Computed values

[r2SCAN] orthorhombic LiGaTe2 (lithium gallium telluride) (Pna2_1): modulus of elasticity in shear = 14 GPa, Young's modulus = 37 GPa
[r2SCAN] HfCoAs (Pnma): modulus of elasticity in shear = 101 GPa, Young's modulus = 258 GPa
[r2SCAN] orthorhombic intermetallic Nb2Ni5Cu (Pmm2): modulus of elasticity in shear = 81 GPa, Young's modulus = 216 GPa
[r2SCAN] orthorhombic strontium cerium oxide (SrCe2O4) (Pnma): modulus of elasticity in shear = 48 GPa, Young's modulus = 121 GPa
[r2SCAN+D4] La5Au2Bi3Sb2 (P-3m1): modulus of elasticity in shear = 33 GPa, Young's modulus = 85 GPa
[r2SCAN] orthorhombic zinc cobalt selenide (Zn3CoSe4) (Pmc2_1): modulus of elasticity in shear = 28 GPa, Young's modulus = 75 GPa
[r2SCAN+rVV10] monoclinic intermetallic Sr2Pd2In (C2/c): modulus of elasticity in shear = 25 GPa, Young's modulus = 65 GPa
[r2SCAN] monoclinic palladium copper sulfide (Pd3CuS) (Cc): modulus of elasticity in shear = 40 GPa, Young's modulus = 110 GPa
[r2SCAN] rhombohedral intermetallic LiZr6Zn7 (R-3): modulus of elasticity in shear = 43 GPa, Young's modulus = 111 GPa
[r2SCAN] tetragonal MgCs2I2Br2 (I4/mmm): modulus of elasticity in shear = 6 GPa, Young's modulus = 15 GPa
[r2SCAN+rVV10] In4Te3 (Pnnm): modulus of elasticity in shear = 18 GPa, Young's modulus = 44 GPa
[r2SCAN] orthorhombic KAlO2 (potassium aluminate) (Pna2_1): modulus of elasticity in shear = 36 GPa, Young's modulus = 93 GPa
[r2SCAN] monoclinic ZrAgRbSeS2 (P2_1/m): modulus of elasticity in shear = 19 GPa, Young's modulus = 48 GPa
[r2SCAN] tetragonal intermetallic Nb2In5 (P4/mbm): modulus of elasticity in shear = 62 GPa, Young's modulus = 154 GPa
[r2SCAN] trigonal Zr2KCO2 (P-3m1): modulus of elasticity in shear = 93 GPa, Young's modulus = 228 GPa
[r2SCAN] orthorhombic barium bismuth selenide (BaBi2Se4) (Imma): modulus of elasticity in shear = 21 GPa, Young's modulus = 52 GPa
[r2SCAN+rVV10] monoclinic GaSO4F (C2/c): modulus of elasticity in shear = 42 GPa, Young's modulus = 107 GPa
[r2SCAN+rVV10] tetragonal Zr2CsOTe2 (P4/mmm): modulus of elasticity in shear = 29 GPa, Young's modulus = 74 GPa
[r2SCAN+U] O3-type potassium chromite: modulus of elasticity in shear = 81 GPa, Young's modulus = 201 GPa
[r2SCAN] hexagonal molybdenum rhenium boride (MoReB4) (P-6m2): modulus of elasticity in shear = 259 GPa, Young's modulus = 614 GPa
[r2SCAN] tetragonal magnesium hafnium arsenide (MgHfAs2) (I4_1/amd): modulus of elasticity in shear = 56 GPa, Young's modulus = 139 GPa
[r2SCAN] trigonal zirconium telluride (Zr16Te31) (P3m1): modulus of elasticity in shear = 14 GPa, Young's modulus = 34 GPa
[PBEsol] kotulskite (palladium monotelluride) (P6_3/mmc): modulus of elasticity in shear = 24 GPa, Young's modulus = 67 GPa
[r2SCAN] orthorhombic ZrHfSiN4 (Imma): modulus of elasticity in shear = 152 GPa, Young's modulus = 378 GPa
[r2SCAN] trigonal Ta6Zn3AcBa8O27 (P-31m): modulus of elasticity in shear = 70 GPa, Young's modulus = 183 GPa
[r2SCAN] monoclinic Zr3CeC2N2 (P2_1/m): modulus of elasticity in shear = 144 GPa, Young's modulus = 351 GPa
[r2SCAN+D4] orthorhombic MoBiO4Cl (Pca2_1): modulus of elasticity in shear = 23 GPa, Young's modulus = 54 GPa
[r2SCAN+rVV10] orthorhombic Mg8SbTe6I (Pmn2_1): modulus of elasticity in shear = 12 GPa, Young's modulus = 31 GPa
[PBEsol] orthorhombic calcium yttrium oxide (CaY2O4) (Cmcm): modulus of elasticity in shear = 50 GPa, Young's modulus = 133 GPa
[r2SCAN+rVV10] CuInZrS3 (Cmcm): modulus of elasticity in shear = 28 GPa, Young's modulus = 70 GPa
[r2SCAN] rhombohedral titanium vanadium carbide (Ti6V7C12) (R-3): modulus of elasticity in shear = 196 GPa, Young's modulus = 473 GPa
[r2SCAN] orthorhombic intermetallic Sc5AgIn2 (Cmmm): modulus of elasticity in shear = 38 GPa, Young's modulus = 98 GPa